DFT results

formula & space group & system & functional & remark & result \\
\hline
loss of O⁻ from GaOBr on gas-phase electron attachment to leave neutral GaBr & - & - & B2GP-PLYP-D3(BJ)//ωB97X-D3(BJ) & not checked against measurements & thermochemical threshold energy at 0 K 1.82 eV \\
the reaction CH3CH2CH3* → CH3CH2CH2* + H* on Si-terminated C54-TiSi2(111) & - & - & RPBE//rev-vdW-DF2 & - & energy of the transition state relative to the gas-phase reactant 1.85 eV \\
beta-Si$_3$N$_4$ & P6$_3$/m & N vacancy, charge 0, spin 1/2, on the N site with 3 Si at a mean 1.73 Å, about Cs symmetry, nucleus: N with 3 Si at 1.73 to 1.76 Å, 4.25 Å from the atom with the most spin, mean of 2 alike & PBEsol on HSE06 geometries & - & isotropic ¹⁴N hyperfine coupling a 6.72 MHz; axial ¹⁴N hyperfine coupling b (A∥ = a + 2b) 0.96 MHz; quadrupole coupling eQVzz/h of ¹⁴N -2.24 MHz; net spin on the atom (in its Voronoi cell) 0.021 electrons \\
oxidation of the Ge–Ge bond in the Ge model cluster GeH$_2$(GeH$_3$)-GeH$_3$ by aqueous H$_2$SO$_5$ & - & 3 more explicit waters, c(etchant) = 1 mol/L, etchant preassembled, oxidation in one step & ωB97M-V/C-PCM//B3LYP-D4 & this method missed its lab check; probably too high, as this functional overestimates saddles with a long O-O bond & Gibbs energy of the transition state relative to the separated reactants (2 Ge-O bonds form, Ge-Ge breaks and O-O breaks, 25 °C) 163.7 kJ/mol \\
gaseous MoO2Cl2(py)⁺ & - & doublet, rearranged, cation of: dichlorodioxo(pyridine)molybdenum & ωB97X-D3(BJ) & - & shortest Mo-O distance 1.635 Å; shortest Mo-Cl distance 2.219 Å; Mo-N distance 2.923 Å \\
InP & - & In vacancy, net magnetization 1 μB (q = -2), 0 μB (q = -3) & r2SCAN & such barriers missed their lab check, and real ones can be far lower & classical capture barrier from the configuration-coordinate curves (electron capture at charge -2) 0.00 eV \\
cubic Al & Fm$\bar{3}$m & exchange of a solute In atom with a neighboring Al vacancy, jump vector (0, 0.5, 0.5) in fractional coordinates, jump length 2.83 Å & PBEsol + a wind-force scattering model & the same calculation in r2SCAN missed its lab check & electron-wind coefficient K, the wind's effective charge times the resistivity (negative if pushed along the electron flow) (current along the jump) -91 μΩ cm \\
isolated neutral P–Sn diatomic system & - & for the lowest state found, signed by the polarity of the tin end & scalar-relativistic r2SCAN & - & dipole moment (1.2 Å apart) 0.52 D; dipole moment (1.3 Å apart) 0.56 D; dipole moment (1.4 Å apart) 0.72 D; dipole moment (1.5 Å apart) 0.94 D; dipole moment (1.6 Å apart) 1.18 D; dipole moment (1.8 Å apart) 1.63 D \\
reaction Rh(C2H4)2(acac)* + O* → Rh(CH3C(O)CHC(CH2)O)(C2H4)2* + OH* on Rh(211) & - & acac: acetylacetonate & RPBE//rev-vdW-DF2 & this method puts whole depositions too far uphill & reaction energy (each species adsorbed separately) -1.06 eV \\
beta-SiC & - & Fe substitutional on C, Q = +2 e, N$_{unpaired}$ = 2, Fe shifted off the lattice site (quasi-interstitial with adjacent vacancy), free-carrier scattering omitted & r2SCAN + T-matrix and Boltzmann transport & this method missed its lab check on dopants that give free carriers; the defect's scattering is probably a little low; leaves out scattering by the defect's spin or reorientation; may not be converged in the phonon mesh; rough, as it's largely extrapolated to long waves & lattice thermal conductivity at 300 K (1e21 defects/cm³) 79.3 W/(m K) \\
gas-phase reaction Si(NHtBu)(OMe)3 → Si(NH2)(OMe)3 + Me2C=CH2 & - & - & PBE0-D3(BJ) & - & magnitude of the transition state's imaginary frequency 1731 cm-1; C-H distance in the transition state (breaking bond) 1.284 Å; N-C distance in the transition state (breaking bond) 2.227 Å; N-H distance in the transition state (forming bond) 1.474 Å \\
atomic O adsorbed on Ru(0001) precovered with 1.3 dmpd per nm² & - & 1.59 nm² cell, dmpd: 2,4-dimethylpentadienyl & r2SCAN+rVV10//rev-vdW-DF2 & the same calculation in rev-vdW-DF2 missed its lab check on clean surfaces & formation energy (against H2O(g) and H2(g)) -0.67 eV \\